RPBE on rescaled PBEsol geometries gives the A step (close-packed, with a square microfacet) on the (111) surface of CoSi2 (fluorite structure, unreconstructed, terrace ending in a whole Si-Co-Si layer, one layer high, from the vicinal (112) surface with terraces 8.7 Å wide, third lowest-energy edge termination in PBEsol at midway chemical potentials, whose least coordinated atom is Co with 4 neighbours, with 1 fewer Si atom per period than the crystal and its terraces would have) (remark: the same calculation in r2SCAN+rVV10 missed its lab check) a formation energy per step period at the center of the chemical potential range bounded by the pure elements of 1152 meV, a step energy per unit length at chemical potentials midway between the pure-element limits of 302.6 meV/Å, a step energy per repeat unit under Co-rich conditions (Δμ_Co = 0 relative to elemental Co) of 834 meV and a step energy per repeat unit under Si-rich conditions (Δμ_Si = 0 relative to elemental Si) of 1470 meV.
r²SCAN+rVV10 on rescaled PBEsol geometries gives the step along [1-10] on the (110) surface of MoSi2 (C11b structure, unreconstructed, one layer high, from the vicinal (2 2 -1) surface with terraces 15.6 Å wide, second lowest-energy edge termination in PBEsol at midway chemical potentials, whose least coordinated atom is Si with 5 neighbours, stoichiometric) (remark: this method missed its lab check) a step formation energy E_step per unit cell along the step of 719 meV and a step formation energy β per unit length of 158.8 meV/Å.
LDA on rescaled PBEsol geometries gives the step along [011] on the (100) surface of TiN (Fm-3m) (unreconstructed, one layer high, from the vicinal (3 -1 1) surface with terraces 4.5 Å wide, lowest-energy edge termination in PBEsol at midway chemical potentials, whose least coordinated atom is N with 3 neighbours, with 0.5 more N atoms per period than the crystal and its terraces would have) (remark: the same calculation in r2SCAN+rVV10 missed its lab check) a formation energy per step period at the center of the chemical potential range bounded by the pure elements of 1254 meV, a step energy per unit length at chemical potentials midway between the pure-element limits of 424.2 meV/Å, a step energy per repeat unit under Ti-rich conditions (Δμ_Ti = 0 relative to elemental Ti) of 2343 meV and a step energy per repeat unit under N-rich conditions (Δμ_N = 0 relative to elemental N) of 165 meV.
r²SCAN+rVV10 on rescaled PBEsol geometries gives the step along [011] on the (100) surface of Rh (Fm-3m, no. 225) (unreconstructed, one layer high, from the vicinal (3 -1 1) surface with terraces 4.0 Å wide) (remark: this method missed its lab check) a step formation energy E_step per unit cell along the step of 242 meV and a step formation energy β per unit length of 90.0 meV/Å.
LDA on rescaled PBEsol geometries predicts that the step along [0001] on the (10-10) surface of Ru (P6_3/mmc, no. 194) (unreconstructed, terrace ending in a close pair of planes, one layer high, from the vicinal (3-1-20) surface with terraces 6.7 Å wide, lowest-energy edge termination in PBEsol, whose least coordinated atom is Ru with 7 neighbours) (remark: the same calculation in r2SCAN+rVV10 missed its lab check) has a step formation energy E_step per unit cell along the step of 1173 meV and a step formation energy β per unit length of 278.0 meV/Å.
RPBE on rescaled PBEsol geometries predicts that the step along [1-11] on the (110) surface of RuAl (Pm-3m) (unreconstructed, one layer high, from the vicinal (3 2 -1) surface with terraces 6.1 Å wide) (remark: the same calculation in r2SCAN+rVV10 missed its lab check) has a step formation energy E_step per unit cell along the step of 716 meV and a step formation energy β per unit length of 136.9 meV/Å.
RPBE on rescaled PBEsol geometries gives the step along [010] on the Al-ended (100) surface of NiAl (Pm-3m, no. 221) (unreconstructed, one layer high, from the vicinal (201) surface with terraces 5.7 Å wide, second lowest-energy edge termination in PBEsol at midway chemical potentials, whose least coordinated atom is Al with 6 neighbours, with 0.5 more Al atoms per period than the crystal and its terraces would have) (remark: the same calculation in r2SCAN+rVV10 missed its lab check; the unreconstructed terrace may be unstable against steps) a formation energy per step period at the center of the chemical potential range bounded by the pure elements of 623 meV, a step energy per unit length at chemical potentials midway between the pure-element limits of 213.5 meV/Å, a step energy per repeat unit under Ni-rich conditions (Δμ_Ni = 0 relative to elemental Ni) of 945 meV and a step energy per repeat unit under Al-rich conditions (Δμ_Al = 0 relative to elemental Al) of 301 meV.
LDA on rescaled PBEsol geometries predicts that the step along [1-12] on the (110) surface of Cu (Fm-3m, no. 225) (unreconstructed, one layer high, from the vicinal (11 9 -1) surface with terraces 10.3 Å wide) (remark: the same calculation in r2SCAN+rVV10 missed its lab check) has a step formation energy E_step per unit cell along the step of 183 meV and a step formation energy β per unit length of 42.4 meV/Å.
r²SCAN+rVV10 on rescaled PBEsol geometries predicts that the A step (close-packed, with a square microfacet) on the (111) surface of NiSi2 (fluorite structure, unreconstructed, terrace ending in a whole Si-Ni-Si layer, one layer high, from the vicinal (335) surface with terraces 12.1 Å wide, lowest-energy edge termination in PBEsol at midway chemical potentials, whose least coordinated atom is Si with 5 neighbours, stoichiometric) (remark: this method missed its lab check) has a step formation energy E_step per unit cell along the step of 728 meV and a step formation energy β per unit length of 191.6 meV/Å.
DFT-PBEsol predicts that the step along [1-10] on the (110) surface of Ta (Im-3m, no. 229) (unreconstructed, one layer high, from the vicinal (5 5 -2) surface with terraces 8.2 Å wide) (remark: the same calculation in r2SCAN+rVV10 missed its lab check) has a step formation energy E_step per unit cell along the step of 920 meV and a step formation energy β per unit length of 198.2 meV/Å.
RPBE on rescaled PBEsol geometries gives the step along [1-10] on the (110) surface of WSi2 (C11b structure, unreconstructed, one layer high, from the vicinal (3 3 -2) surface with terraces 11.7 Å wide, second lowest-energy edge termination in PBEsol at midway chemical potentials, whose least coordinated atom is Si with 5 neighbours, stoichiometric) (remark: the same calculation in r2SCAN+rVV10 missed its lab check; the unreconstructed terrace may be unstable against steps) a step formation energy E_step per unit cell along the step of 385 meV and a step formation energy β per unit length of 84.1 meV/Å.
r²SCAN+rVV10 on rescaled PBEsol geometries predicts that the open step along [11-2] on the (111) surface of Ir (Fm-3m, no. 225) (unreconstructed, one layer high, from the vicinal (132) surface with terraces 5.4 Å wide) (remark: this method missed its lab check) has a step formation energy E_step per unit cell along the step of 1466 meV and a step formation energy β per unit length of 311.1 meV/Å.